DFT results

TlPt₂S₃ (space group P3̄m1, trigonal), hole-type charge carriers | HSE06+SOC | Seebeck coefficient at 900 K and a carrier concentration of 1e+18 cm⁻³ 724 μV/K | Seebeck coefficient at 900 K and a carrier concentration of 1e+19 cm⁻³ 528 μV/K | Seebeck coefficient at 900 K and a carrier concentration of 1e+20 cm⁻³ 332 μV/K | Seebeck coefficient at 900 K and a carrier concentration of 1e+21 cm⁻³ 144 μV/K
GaPSeS₃ (space group P1, triclinic) | r2SCAN (remark: signs depend on the cell's orientation) | piezo constant e11 0.02 C m⁻² | piezo constant e12 0.00 C m⁻² | piezo constant e13 0.00 C m⁻² | piezo constant e14 0.03 C m⁻² | piezo constant e15 0.06 C m⁻² | piezo constant e16 0.01 C m⁻²